Simulation summary

monoclinic indium gallium aluminum selenide (In2GaAlSe4) (C2) by HSE06 hybrid DFT → mean distance from the Se site to its 2 nearest neighbours 2.416 Å